Calculated properties

We ran DFT-r2SCAN on a (001) slab of YCrO4F (space group C2/m, no. 12) (O-terminated, with Cr beneath, from the bulk band edges) and found that its ionization potential is 8.69 eV.

We ran DFT-r2SCAN on a (110) slab of Sc2Rh5ZnB2 (space group P4/mbm, no. 127) (terminated by half a plane of Zn, with ScRh2 beneath) and found that its tensile surface stress averaged over directions is 1.8 N/m.

When a dilute Sn solute in C54 titanium digermanide (space group Fddd, no. 70) is calculated with DFT-r2SCAN (remark: it replaces Ge; with a chemical potential of 0.0 eV for the replaced atom), the heat of solution from its element is 0.64 eV.

We ran r²SCAN+rVV10 on a (0001) slab of Ge3As2Te6 (space group R-3m, no. 166) (Te-terminated, with As beneath, from the bulk band edges) and found that its ionization potential is 4.46 eV.

We ran DFT-r2SCAN on Sc migration by the vacancy mechanism in GaN (space group P63mc) (wurtzite, on Ga's site, paired with a vacancy of Ga, charge -3) and found that its migration barrier (within the (0 0 1) plane) is 2.25 eV, its top of the highest hop in which the guest moves is 1.57 eV and its upper bound on the migration barrier (in all three dimensions) is 2.35 eV.

When La migration by the vacancy mechanism in hexagonal La2O3 (space group P-3m1) (charge: 3, path: the easiest) is calculated with r²SCAN on a learned potential's paths, the migration barrier is 2.13 eV.

We ran r²SCAN with HSE06 band edges on Fe on In's site in YIn3S6 (space group P21/m) (site 2e at 0.98 0.25 0.7, in the growth that favours it most) (remark: further charges may be stable) and found that its formation energy with Fermi level at valence band top (charge +3) is -0.63 eV, its formation energy with Fermi level at valence band top (charge +2) is -0.11 eV, its formation energy with Fermi level at valence band top (charge +1) is 0.19 eV, its formation energy with Fermi level at valence band top (charge 0) is 0.59 eV and its formation energy with Fermi level at valence band top (charge -1) is 2.48 eV.

When a self-trapped hole in rubidium phosphinate (space group Pnma, no. 62) is calculated with DFT-r2SCAN, the trapping energy is 0.76 eV, the level above valence band is 2.22 eV and the distortion energy is 1.46 eV.

We ran r²SCAN+rVV10 on RhTeBr (space group P3m1, no. 156) and found that its nearest neighbours (Rh–Te) is 2.57 Å and its nearest neighbours (Rh–Br) is 2.66 Å.

When V_Al in Sr3Al3Ge2SbO14 (space group P321, no. 150) is calculated with DFT-HSE06, the transition level above valence band (-1/-2) is 2.38 eV, the transition level below conduction band (-1/-2) is 3.09 eV, the transition level above valence band (-2/-3) is 2.64 eV and the transition level below conduction band (-2/-3) is 2.83 eV.

When La on Zr's site next to N on O's site in monoclinic ZrO2 (space group P21/c) is calculated with PBE0 (remark: the host may rearrange around La_Zr–N_O(+5); La_Zr–N_O(+5) may not be converged; the host may rearrange around La_Zr–N_O(+4)), the transition level above valence band (+5/+4) is 1.19 eV.

When a Mg_B-Mg_B pair in boron nitride (space group F-43m, no. 216) is calculated with DFT-r2SCAN, the lowest energy found relative to the nearest pair (charge -2, 3.61 Å apart) is -0.28 eV.